Computed values

Compound	Symmetry	System	Method	Remark	Result
SiC	F-43m	Li interstitial at the (111) intrinsic stacking fault, defect charge of +1	PBEsol on rescaled r2SCAN geometries (VASP)	not checked against measurements; uncertain by about 0.01 eV from the potential step across the fault	minimum segregation energy over sites in the planar fault, for the side of the polar fault on which the defect has the lower energy, negative if bound to the fault 0.232 eV; dopant segregation energy at the most favorable site near the fault, taken from the side of the polar fault with the lower dopant energy, negative values meaning segregation is favored 0.005 eV
Ru	P63/mmc	Mg on Ru's site at the I1 stacking fault on (0001)	PBEsol on r2SCAN geometries	not checked against measurements; the reference site may not be converged	ΔE_seg (site adjacent to the fault plane, nearest position, negative = segregation favored) -0.349 eV
Cu	Fm-3m	niobium on the copper sublattice at the γ_us configuration for (111) slip by 1/6[11-2]	RPBE on r2SCAN geometries	not checked against measurements	ΔE_seg (site adjacent to the fault plane, nearest position, negative = segregation favored) -0.036 eV